Simulation summary

AlZr$_{2}$B$_{3}$ (space group No. 164) | r2SCAN | net magnetic moment μ 0.00 μB/atom
Cs3NaRuH6 (space group R-3m) | r2SCAN | net magnetic moment μ 0.00 μB/atom
RbSiF$_{5}$ (space group No. 33) | r2SCAN | net magnetic moment μ 0.00 μB/atom
KH$_{4}$F$_{5}$ (space group No. 12) | r2SCAN+rVV10 | net magnetic moment μ 0.00 μB/atom
Co$_{2}$GdLaO$_{6}$ (space group No. 31) | r2SCAN | net magnetic moment μ 0.70 μB/atom
NiCu$_{3}$KO$_{6}$ (space group No. 166) | r2SCAN (remark: the magnetic order is undecided) | net magnetic moment μ 0.18 μB/atom
Tl4SnSe2S2 (space group Cc) | r2SCAN+rVV10 | net magnetic moment μ 0.00 μB/atom
AlCuNiTi (space group No. 216) | PBE | net magnetic moment μ 0.00 μB/atom
SnS$_{2}$ (space group No. 136) | r2SCAN | net magnetic moment μ 0.00 μB/atom
KAuTe (space group P63/mmc) | HSE06+D3 | net magnetic moment μ 0.00 μB/atom
CoCs$_{2}$O$_{3}$ (space group No. 64) | r2SCAN+U | net magnetic moment μ 0.00 μB/atom
W3Se2S4 (space group Cmcm) | r2SCAN+rVV10 | net magnetic moment μ 0.00 μB/atom
FeZrAs (space group No. 62) | r2SCAN | net magnetic moment μ 0.00 μB/atom
ScRuAs (space group P-62m) | r2SCAN+rVV10 | net magnetic moment μ 0.00 μB/atom
NiNaF$_{2}$ (space group No. 123) | r2SCAN | net magnetic moment μ 0.00 μB/atom
Be$_{2}$LiNaK$_{2}$F$_{8}$ (space group No. 164) | r2SCAN | net magnetic moment μ 0.00 μB/atom
CrTiGeC (space group No. 186) | r2SCAN | net magnetic moment μ 0.00 μB/atom
GaTcI3Cl4 (space group P21/m) | r2SCAN+rVV10 | net magnetic moment μ 0.00 μB/atom
In$_{2}$BeAt$_{4}$ (space group No. 227) | r2SCAN+rVV10 | net magnetic moment μ 0.00 μB/atom
La2NiCuZn4 (space group Amm2) | PBE | net magnetic moment μ 0.00 μB/atom
Tc$_{3}$ScC (space group No. 221) | r2SCAN | net magnetic moment μ 0.47 μB/atom
NiCs$_{2}$Sb$_{2}$ (space group No. 72) | r2SCAN (remark: the magnetic order is undecided) | net magnetic moment μ 0.04 μB/atom
Hf$_{2}$N$_{2}$Te (space group No. 15) | r2SCAN | net magnetic moment μ 0.00 μB/atom
RhLiGe (space group No. 129) | PBE | net magnetic moment μ 0.00 μB/atom